At the r²SCAN + harmonic transition-state theory level, an extra Cl atom in amorphous Ti35Al15N50 (mean over cells, no tunneling) (remark: not checked against measurements; the glass itself settled at a site, which makes this unsure; the glass itself settled at a saddle, which makes this unsure; a cell of the glass isn't fully settled; the settled glass's own saddles weren't calculated, which makes the barrier unsure; a most stable site has a host atom moved to another place, and a lower one may have been missed; one hop may have a higher saddle; an unconverged hop may be higher; leaves out a cell with no converged saddle; for H in metallic glasses such barriers are mostly above the measured ones; a learned potential made the glass; may be off by several orders of magnitude) shows a log10 of the diffusivity in m²/s (25 °C) of -76.9, a log10 of the diffusivity in m²/s (100 °C) of -62.8 and a log10 of the diffusivity in m²/s (400 °C) of -37.9.

According to r²SCAN + harmonic transition-state theory, S migration by the interstitial mechanism in Ta2N (space group P-31m) (at rest S takes a site of N and pushes that atom out, in the fastest direction, within the (001) plane) (remark: not checked against measurements; the lowest interstitial has a host atom off its site, which may take a high barrier to reach; in the undisturbed crystal it would dissolve less, bind to vacancies more strongly and perhaps move faster; one saddle of the network is mostly a move of host atoms, with an assumed prefactor; most of the impurity would be trapped at vacancies, so a measured diffusivity would be lower; reaching this path from the most stable site may cost more) has a log10 of the diffusivity in m²/s (100 °C) of -29.5, a log10 of the diffusivity in m²/s (400 °C) of -19.1, a log10 of the diffusivity in m²/s (800 °C) of -14.4, an activation energy of diffusion (Arrhenius slope at 400 °C) of 1.71 eV and a log10 of the diffusion prefactor D0 in m²/s (400 °C) of -6.4.

At the r²SCAN + harmonic transition-state theory level, boron diffusing interstitially in Mo₂C (dimolybdenum carbide) (space group Pbcn) (slowest direction, parallel to [010]) (remark: not checked against measurements; one saddle of the network is mostly a move of host atoms, with an assumed prefactor; most of the impurity would be trapped at vacancies, so a measured diffusivity would be lower) shows a log10 of the diffusivity in m²/s (100 °C) of -43.6, a log10 of the diffusivity in m²/s (400 °C) of -26.8, a log10 of the diffusivity in m²/s (800 °C) of -19.0, an activation energy of diffusion (Arrhenius slope at 400 °C) of 2.79 eV and a log10 of the diffusion prefactor D0 in m²/s (400 °C) of -5.9.

At the r²SCAN+rVV10 + harmonic transition-state theory on rescaled r²SCAN geometries and vibrations level, carbon diffusing interstitially in Pd₂Si (palladium silicide) (space group P-62m) (fastest direction: [001]) (remark: not checked against measurements; one saddle of the network is mostly a move of host atoms, with an assumed prefactor; one hop wasn't confirmed by a DFT saddle, so a barrier may be higher) shows a log10 of the diffusivity in m²/s (100 °C) of -25.2, a log10 of the diffusivity in m²/s (400 °C) of -16.8, a log10 of the diffusivity in m²/s (800 °C) of -12.9, an activation energy of diffusion (Arrhenius slope at 400 °C) of 1.39 eV and a log10 of the diffusion prefactor D0 in m²/s (400 °C) of -6.4.

At the PBEsol + harmonic transition-state theory on rescaled r²SCAN geometries and vibrations level, H migration by the interstitial mechanism in Ta5N6 (space group P63/mcm) (no tunneling, in the fastest direction, along [001]) (remark: not checked against measurements; the real crystal is probably full of vacancies, unlike this ideal one; most of the impurity would be trapped at vacancies, so a measured diffusivity would be lower) shows a log10 of the diffusivity in m²/s (100 °C) of -21.6, a log10 of the diffusivity in m²/s (400 °C) of -14.5, a log10 of the diffusivity in m²/s (800 °C) of -11.2, an activation energy of diffusion (Arrhenius slope at 400 °C) of 1.18 eV and a log10 of the diffusion prefactor D0 in m²/s (400 °C) of -5.7.

According to PBEsol + harmonic transition-state theory on rescaled r²SCAN geometries and vibrations, an additional F atom in a-Ta₃₆Si₁₄N₅₀ (average over simulation cells, without tunneling correction) (remark: not checked against measurements; a cell of the glass isn't fully settled; the settled glass's own saddles weren't calculated, which makes the barrier unsure; a most stable site has a host atom moved to another place, and a lower one may have been missed; for H in metallic glasses such barriers are mostly above the measured ones; a learned potential made the glass; may be off by several orders of magnitude) has a log10 of the diffusivity in m²/s (25 °C) of -48.2, a log10 of the diffusivity in m²/s (100 °C) of -39.9 and a log10 of the diffusivity in m²/s (400 °C) of -25.1.

According to PBEsol + harmonic transition-state theory on rescaled r²SCAN geometries and vibrations, an additional F atom in a-W₂C (average over simulation cells, without tunneling correction) (remark: not checked against measurements; the glass itself settled at a site, which makes this unsure; a most stable site has a host atom moved to another place, and a lower one may have been missed; the search's rougher settings may have chosen the wrong site or path; the chain of hops may not join up in DFT; an unconverged hop may be higher; for H in metallic glasses such barriers are mostly above the measured ones; a learned potential made the glass; may be off by several orders of magnitude) has a log10 of the diffusivity in m²/s (25 °C) of -53.7, a log10 of the diffusivity in m²/s (100 °C) of -44.3 and a log10 of the diffusivity in m²/s (400 °C) of -27.6.

According to RPBE + harmonic transition-state theory on rescaled r²SCAN geometries and vibrations, an extra B atom in amorphous W2N (mean over cells, no tunneling) (remark: not checked against measurements; the glass itself settled at a site, which makes this unsure; a most stable site has a host atom moved to another place, and a lower one may have been missed; a cell of the glass isn't fully settled; the settled glass's own saddles weren't calculated, which makes the barrier unsure; for H in metallic glasses such barriers are mostly above the measured ones; a learned potential made the glass; may be off by several orders of magnitude) has a log10 of the diffusivity in m²/s (25 °C) of -55.6, a log10 of the diffusivity in m²/s (100 °C) of -45.7 and a log10 of the diffusivity in m²/s (400 °C) of -28.3.

According to r²SCAN + harmonic transition-state theory, an additional C atom in a-Mo₂C (average over simulation cells, without tunneling correction) (remark: not checked against measurements; a most stable site has a host atom moved to another place, and a lower one may have been missed; mostly host atoms move at a saddle, so the prefactor is poor; exchange with the host's own atoms wasn't searched, and may be easier; for H in metallic glasses such barriers are mostly above the measured ones; a learned potential made the glass; may be off by several orders of magnitude) has a log10 of the diffusivity in m²/s (25 °C) of -52.2, a log10 of the diffusivity in m²/s (100 °C) of -43.1 and a log10 of the diffusivity in m²/s (400 °C) of -26.8.

According to r²SCAN + harmonic transition-state theory, sulfur diffusing interstitially in MoSi₂ (molybdenum disilicide) (space group I4/mmm) (easiest diffusion direction, lying in (001)) (remark: not checked against measurements; most of the impurity would be trapped at vacancies, so a measured diffusivity would be lower) has a log10 of the diffusivity in m²/s (100 °C) of -21.3, a log10 of the diffusivity in m²/s (400 °C) of -14.9, a log10 of the diffusivity in m²/s (800 °C) of -11.9, an activation energy of diffusion (Arrhenius slope at 400 °C) of 1.06 eV and a log10 of the diffusion prefactor D0 in m²/s (400 °C) of -6.9.

At the RPBE + harmonic transition-state theory on rescaled r²SCAN geometries and vibrations level, iodine diffusing interstitially in TaN (tantalum mononitride) (space group P-6m2) (I sitting on an N site, N displaced, lowest-diffusivity direction, parallel to [001]) (remark: not checked against measurements; the small cell strains the interstitial, raising its energy; the small cell strains the saddle, raising its energy; one saddle of the network is mostly a move of host atoms, with an assumed prefactor; a lower path may have been missed; most of the impurity would be trapped at vacancies, so a measured diffusivity would be lower) shows a log10 of the diffusivity in m²/s (100 °C) of -97.1, a log10 of the diffusivity in m²/s (400 °C) of -57.0, a log10 of the diffusivity in m²/s (800 °C) of -38.4, an activation energy of diffusion (Arrhenius slope at 400 °C) of 6.67 eV and a log10 of the diffusion prefactor D0 in m²/s (400 °C) of -7.1.